We ran r²SCAN+rVV10 on a freestanding sheet of alpha-ZrNCl (2 layers) and found that its cleavage energy is 0.23 J m-2.

When IrRh4 in #166 is calculated with DFT (PBEsol), the bulk modulus K is 315 GPa.

We ran DFT (r2SCAN) on a BaZnGa(11-20) slab in #194 (6.5 Å film) and found that its calculated band-gap energy is 0.00 eV.

We ran HISS on a Mg3RhCu2In3(10-10) slab in #189 (13.1 Å film) (remark: doubtful: it includes the strain energy of another functional's geometry) and found that its surface energy is 0.89 J m-2.

We ran hybrid DFT (HSE06) on a neutral Sc antisite on the Al site (ScAl) in ordered Sc0.5Ga0.25Al0.25N in #6 (32-atom cell) and found that its calculated maximum gap around the Fermi energy is 3.782 eV and its calculated ε(lowest unoccupied) − ε(highest occupied) is 3.782 eV.

We ran GW (G0W0 from r²SCAN) on ordered Mo0.75W0.25Se1.5S0.5 in #8 and found that its calculated band-gap energy is 1.25 eV.

When a neutral S-site vacancy (VS) (site 2 of 2) in Cd6S2SeTe3 in #156 (36-atom cell, from the pure elements) is calculated with hybrid DFT (HSE06), the E_f is 2.99 eV.

We ran DFT (r2SCAN) on CaMgF4 in #109 and found that its Voigt–Reuss–Hill shear modulus is 24.76 GPa, its Young's modulus (Voigt–Reuss–Hill average) is 67.55 GPa, its energy relative to the composition-weighted average of MgF2 and CaF2 in their P42/mnm forms is 36.49 meV per atom, its Poisson's ratio ν_H in the Hill approximation is 0.364, its polycrystalline longitudinal sound velocity is 6.286 km/s and its v_t (polycrystal) is 2.907 km/s.

We ran DFT (r2SCAN) on a (110) film of La8PtAu2 (about 10 Å thick (on the ordered crystal's own axes), with Y for the outermost La) and found that its vacuum work function is 2.94 eV.

We ran r²SCAN+SOC on neutral Ar at an interstitial site (Ar(i)) in Sc2AsSe in #123 (32-atom cell) and found that its mean density of states in a window of roughly ±0.4 eV centred on E_F is 0.406 states/eV per atom.

We ran hybrid DFT (HSE06) on BaAuSn in P-6m2 and found that its calculated band-gap energy is 0.00 eV.

When MoPt2Se4STe in #1 is calculated with r²SCAN+rVV10, the D_calc is 7.786 g/cc, the average nearest-neighbour interatomic distance is 2.440 Å, the cell parameter a is 6.137 Å, the b lattice parameter is 6.308 Å, the cell parameter along the c axis is 6.395 Å and the Se–neighbour distance averaged over the 3 closest atoms is 2.554 Å.

We ran hybrid DFT (HSE06) on a neutral Sc-on-Y antisite (site 3 of 3) in Y6ScAlN8 in R-3m (48-atom cell, from the pure elements) (remark: doubtful: it includes the strain energy of another functional's geometry) and found that its E_f is -0.45 eV.

When a neutral As vacancy (site 2 of 4) in Ga2AlAs2Sb in Pm (24-atom cell, from the pure elements) is calculated with SCAN+rVV10 (remark: doubtful: it includes the strain energy of another functional's geometry), the E_f is 3.82 eV.

We ran rev-vdW-DF2 on a VMnFeAl(110) slab in #216 (8.0 Å film) (remark: doubtful) and found that its net spin moment is 0.52 Bohr magnetons per atom.

When a BaAuIn2Si(100) slab in #107 (6.9 Å film) is calculated with DFT (PBEsol), the surface energy is 0.74 J m-2.